Calculated properties

Calculations on an O atom (bonded to 2 In and 1 Ga; 2.95 Å from the defect) at interstitial H (charge -1; as a hydroxyl; nearest metals In at 2.6 Å, In at 2.6 Å, Ga at 2.7 Å, Ga at 2.8 Å and In at 2.8 Å) in a-InGaZnO4 at a low density of 5.24 g/cm³ with r²SCAN (remark: such values missed their lab check; a learned potential made the glass; metals trap two of the electrons, and in HSE06 such forms are almost never as stable as charge +1) yield a C_Q(¹⁷O) of 3.52 MHz and an asymmetry ηQ of the quadrupole coupling tensor of 0.72.